Simulation summary

Q: What does r²SCAN give for a near-interface oxygen vacancy at SiO2/4H-SiC(1-100) (interface 1, depth 5.5 Å into a-SiO2, 2 silicon neighbors) (remark: one site in one model; the same calculation in HSE06 missed its lab check)?
A: The +2/0 trap level above the valence band edge of 4H-SiC is 0.09 eV.